According to DFT-r2SCAN, bulk diffusion of P in Rh (remark: this method missed its lab check) has a migration energy of the P–vacancy pair on Rh sites of 0.75 eV and a migration barrier of the P interstitial or interstitialcy of 2.13 eV.